Formula	Space group	Case	Theory	Remark	Result
monoclinic hafnium dioxide	-	P_O, in its lowest form at each charge	HSE06	not checked against measurements	lowest principal value of the elastic dipole (positive if it expands the crystal) (charge -1, Fermi level at the valence band top) -4.1 eV; middle principal value of the elastic dipole (positive if it expands the crystal) (charge -1, Fermi level at the valence band top) 11.4 eV; highest principal value of the elastic dipole (positive if it expands the crystal) (charge -1, Fermi level at the valence band top) 26.0 eV
4H-carborundum	P6_3mc, No. 186	nearest-neighbor V_C–B_C pair, in its lowest form at each charge	r2SCAN	not checked against measurements	lowest principal value of the elastic dipole (positive if it expands the crystal) (charge -1, Fermi level at the valence band top) -9.9 eV; middle principal value of the elastic dipole (positive if it expands the crystal) (charge -1, Fermi level at the valence band top) 0.1 eV; highest principal value of the elastic dipole (positive if it expands the crystal) (charge -1, Fermi level at the valence band top) 22.2 eV
beta-gallia	C2/m, No. 12	Ca_Ga, in its lowest form at each charge	HSEsol	the supercell may bias an open shell's anisotropy; not checked against measurements	lowest principal value of the elastic dipole (positive if it expands the crystal) (charge +1, Fermi level at the valence band top) 5.3 eV; middle principal value of the elastic dipole (positive if it expands the crystal) (charge +1, Fermi level at the valence band top) 13.1 eV; highest principal value of the elastic dipole (positive if it expands the crystal) (charge +1, Fermi level at the valence band top) 18.3 eV
monoclinic ZrO2	P21/c	C on O's site next to interstitial H, in its lowest form at each charge	r2SCAN	not checked against measurements	lowest principal value of the elastic dipole (positive if it expands the crystal) (charge +1, Fermi level at the valence band top) -0.1 eV; middle principal value of the elastic dipole (positive if it expands the crystal) (charge +1, Fermi level at the valence band top) 5.8 eV; highest principal value of the elastic dipole (positive if it expands the crystal) (charge +1, Fermi level at the valence band top) 8.7 eV
wurtzite AlN	P63mc	interstitial As, in the lowest form on its migration path	PBEsol	a rival form or path lies close; not checked against measurements	lowest principal value of the elastic dipole (positive if it expands the crystal) (charge -1, Fermi level at the valence band top) 21.5 eV; middle principal value of the elastic dipole (positive if it expands the crystal) (charge -1, Fermi level at the valence band top) 31.4 eV; highest principal value of the elastic dipole (positive if it expands the crystal) (charge -1, Fermi level at the valence band top) 35.6 eV
HfZrO4	Pc	Si on Hf's site next to interstitial H, an ordered alloy, in its lowest form at each charge	r2SCAN	not checked against measurements	lowest principal value of the elastic dipole (positive if it expands the crystal) (charge -1, Fermi level at the valence band top) 8.8 eV; middle principal value of the elastic dipole (positive if it expands the crystal) (charge -1, Fermi level at the valence band top) 9.2 eV; highest principal value of the elastic dipole (positive if it expands the crystal) (charge -1, Fermi level at the valence band top) 13.1 eV
sapphire (aluminium oxide)	-	nearest-neighbor F_O–C_Al pair, in its lowest form at each charge	DD-r²SCAN	not checked against measurements	lowest principal value of the elastic dipole (positive if it expands the crystal) (charge +2, Fermi level at the valence band top) -6.3 eV; middle principal value of the elastic dipole (positive if it expands the crystal) (charge +2, Fermi level at the valence band top) -4.7 eV; highest principal value of the elastic dipole (positive if it expands the crystal) (charge +2, Fermi level at the valence band top) 23.1 eV
gallium mononitride (GaN)	-	W_i, in the lowest form on its migration path	PBEsol	the supercell may bias an open shell's anisotropy; not checked against measurements	lowest principal value of the elastic dipole (positive if it expands the crystal) (charge +3, Fermi level at the valence band top) 16.7 eV; middle principal value of the elastic dipole (positive if it expands the crystal) (charge +3, Fermi level at the valence band top) 30.0 eV; highest principal value of the elastic dipole (positive if it expands the crystal) (charge +3, Fermi level at the valence band top) 30.8 eV
sinoite (disilicon dinitride oxide)	-	nearest-neighbor H_i–V_O pair, in its lowest form at each charge	r2SCAN	the supercell may bias an open shell's anisotropy; not checked against measurements	lowest principal value of the elastic dipole (positive if it expands the crystal) (charge -2, Fermi level at the valence band top) -4.7 eV; middle principal value of the elastic dipole (positive if it expands the crystal) (charge -2, Fermi level at the valence band top) 4.2 eV; highest principal value of the elastic dipole (positive if it expands the crystal) (charge -2, Fermi level at the valence band top) 7.4 eV
cubic carbon (C)	Fd-3m, No. 227	nearest-neighbor V_C–N_C pair, in its lowest form at each charge	HSE06	-	lowest principal value of the elastic dipole (positive if it expands the crystal) (charge +1, Fermi level at the valence band top) -8.2 eV; middle principal value of the elastic dipole (positive if it expands the crystal) (charge +1, Fermi level at the valence band top) -8.2 eV; highest principal value of the elastic dipole (positive if it expands the crystal) (charge +1, Fermi level at the valence band top) 12.8 eV
elemental silicon (Si)	-	N_Si, in its lowest form at each charge	DD-r²SCAN	-	lowest principal value of the elastic dipole (positive if it expands the crystal) (charge -1, Fermi level at the valence band top) -20.3 eV; middle principal value of the elastic dipole (positive if it expands the crystal) (charge -1, Fermi level at the valence band top) -20.3 eV; highest principal value of the elastic dipole (positive if it expands the crystal) (charge -1, Fermi level at the valence band top) 1.0 eV
alpha-quartz silicon(IV) oxide	-	nearest-neighbor O_i–O_i pair, in its lowest form at each charge	HSE06	not checked against measurements	lowest principal value of the elastic dipole (positive if it expands the crystal) (charge -2, Fermi level at the valence band top) 0.6 eV; middle principal value of the elastic dipole (positive if it expands the crystal) (charge -2, Fermi level at the valence band top) 7.7 eV; highest principal value of the elastic dipole (positive if it expands the crystal) (charge -2, Fermi level at the valence band top) 12.7 eV
β-trisilicon tetranitride	-	O_i, in the lowest form on its migration path	HSE06	not checked against measurements	lowest principal value of the elastic dipole (positive if it expands the crystal) (charge 0) -1.3 eV; middle principal value of the elastic dipole (positive if it expands the crystal) (charge 0) 5.8 eV; highest principal value of the elastic dipole (positive if it expands the crystal) (charge 0) 8.0 eV